Computed values

Formula & Space group & Method & E − E(P-31m) [meV/atom] \\
\hline
AgCu$_{8}$ & No. 139 & GFN1-xTB (tight binding) & 24.99 \\